Q: What does SCAN give for alpha-CsSnI3?
A: The calculated Eg^dir is 0.427 eV.

Q: What does HSE06@PBE give for Sn4Se5S3 (Cm) (-0.5% uniaxial strain along [100])?
A: The calculated Eg^dir is 1.059 eV.

Task: estimate the HSE result for SrTiO3 (P6_3/mmc).
Answer: calculated Eg^dir 3.330 eV
In experiments on SrTiO3 (cubic perovskite, Pm-3m), the smallest direct gap is 3.75 eV.

Q: What does GGA-PBEsol give for Mg3SeTe2 (Imm2)?
A: The calculated Eg^dir is 2.096 eV.

Task: estimate the HSE06@PBE result for cotunnite HfO2.
Answer: calculated Eg^dir 5.176 eV
Measurements on HfO2 (phase not stated) find a smallest direct gap of 5.9 eV.

Task: estimate the r2SCANh result for YTaBr7Cl (P1).
Answer: calculated Eg^dir 2.399 eV

Q: What does WC give for CuPt-ordered InGaP2 (-1.5% biaxial strain in the (0001) plane)?
A: The calculated Eg^dir is 0.695 eV.
Experimentally, unstrained Ga0.5In0.5P (CuPt-ordered, R3m) has a band gap of 1.85 eV (298 K, ordered alloy, smallest gap observed).

Task: estimate the WC result for Mg6CdZnSe8 (Cmmm).
Answer: calculated Eg^dir 0.292 eV